SrMg2N2 (space group #164), neutral nitrogen vacancy, N-rich growth conditions
functional: r2SCAN meta-GGA
E_form: 4.21 eV

CdI2-type ZrSe2, neutral zirconium vacancy, Zr-rich growth conditions
functional: r2SCAN+rVV10
E_form: 6.91 eV

Ti2InN (space group #194), neutral indium vacancy, In-rich growth conditions
functional: DFT (PBEsol)
E_form: 1.78 eV

RbMnO2 (space group P-1), neutral O vacancy, O-rich
functional: r2SCAN meta-GGA
E_form: 4.20 eV

TlIn3S5 (space group #12), neutral sulfur vacancy, S-rich growth conditions
functional: r2SCAN+rVV10
E_form: 2.16 eV

GaAlN2 (space group P3m1), neutral N vacancy, N-rich
functional: r2SCAN meta-GGA
E_form: 4.95 eV

Hg3BeSe4 (space group #121), neutral selenium vacancy, Se-rich growth conditions
functional: r2SCAN+rVV10
E_form: 1.58 eV

osarsite (OsAsS) (space group P21/c), neutral S vacancy, S-rich
functional: r2SCAN+rVV10
E_form: 5.23 eV

In23Se28 (space group #8), neutral indium vacancy, In-rich growth conditions
functional: r2SCAN+rVV10
E_form: 0.84 eV

TaNi2TeSe (space group Pnma), neutral Se vacancy, Se-rich
functional: r2SCAN+rVV10
E_form: 2.71 eV

Hf5Sn2N3 (space group R-3m), neutral N vacancy, N-rich
functional: r2SCAN meta-GGA
E_form: 3.20 eV

CuMn6(P3O10)(P2O7)2 (space group #11), neutral oxygen vacancy, O-rich growth conditions
functional: r2SCAN+U
E_form: 3.63 eV

In5SnSb3Te (space group #1), neutral indium vacancy, In-rich growth conditions
functional: r2SCAN+rVV10
E_form: 1.97 eV

IrS2 (space group #164), neutral iridium vacancy, Ir-rich growth conditions
functional: r2SCAN meta-GGA
E_form: 2.59 eV

Ba4NiRe2O12 (space group #160), neutral oxygen vacancy, O-rich growth conditions
functional: r2SCAN meta-GGA
E_form: 3.72 eV

Hf2GeN (space group #194), neutral germanium vacancy, Ge-rich growth conditions
functional: r2SCAN meta-GGA
E_form: 1.73 eV

ordered Hf0.25Ti0.75N (space group #166), neutral nitrogen vacancy, N-rich growth conditions
functional: r2SCAN meta-GGA
E_form: 3.02 eV

NaCuTe2 (space group #129), neutral copper vacancy, Cu-rich growth conditions
functional: r2SCAN+rVV10
E_form: 0.51 eV

Mg3Ag4 (space group #139), neutral magnesium vacancy, Mg-rich growth conditions
functional: r2SCAN meta-GGA
E_form: 1.55 eV

ZnBeTe2 (space group #115), neutral tellurium vacancy, Te-rich growth conditions
functional: r2SCAN meta-GGA
E_form: 3.33 eV

InAsS4 (space group #82), neutral sulfur vacancy, S-rich growth conditions
functional: r2SCAN meta-GGA
E_form: 0.85 eV

Cu3TaTe2Se2 (space group Cmm2), neutral Cu vacancy, Cu-rich
functional: r2SCAN+rVV10
E_form: 0.86 eV

Hf2Rh3In2 (space group Pn-3m), neutral Hf vacancy, Hf-rich
functional: r2SCAN meta-GGA
E_form: 2.81 eV

CrIrO4 (space group #65), neutral oxygen vacancy, O-rich growth conditions
functional: r2SCAN meta-GGA
E_form: 3.73 eV

1T-SnSe2, neutral selenium vacancy, Se-rich growth conditions
functional: r2SCAN+rVV10
E_form: 1.82 eV

Ca4Nb2O9 (space group #14), neutral oxygen vacancy, O-rich growth conditions
functional: HSE06 hybrid DFT
E_form: 6.22 eV

monoclinic Li2SnO3 (space group #15), neutral oxygen vacancy, O-rich growth conditions
functional: HSE06 hybrid DFT
E_form: 4.11 eV

AlGeTe (space group R-3m), neutral Al vacancy, Al-rich
functional: r2SCAN+rVV10
E_form: 1.85 eV

Sn3Te4 (space group #166), neutral tin vacancy, Sn-rich growth conditions
functional: r2SCAN meta-GGA
E_form: 0.73 eV

cubic CaSiO3 perovskite (space group #221), neutral calcium vacancy, Ca-rich growth conditions
functional: r2SCAN meta-GGA
E_form: 8.58 eV

GaV3N2 (space group #194), neutral nitrogen vacancy, N-rich growth conditions
functional: r2SCAN meta-GGA
E_form: 2.16 eV

LiNdTiO4 (space group #129), neutral oxygen vacancy, O-rich growth conditions
functional: r2SCAN meta-GGA
E_form: 5.94 eV